Computed values

Calculations on RbBi3O4I2 in Amm2 with DFT-r2SCAN yield a ΔHf of -1.3 eV atom⁻¹.
Calculations on tetragonal CoIn4 in P4/mmm with DFT-r2SCAN yield a ΔHf of 0.1 eV atom⁻¹.
Calculations on orthorhombic MnFeSiO5 in Pnnm with r²SCAN+U yield a ΔHf of -2.3 eV atom⁻¹.
Calculations on La16SnSi11 in P-4 with DFT-r2SCAN yield a ΔHf of -0.8 eV atom⁻¹.